Calculated properties

La2LuO6Sc (P-6m2) by DFT (PBEsol) => cell volume per atom 15 Å^3/atom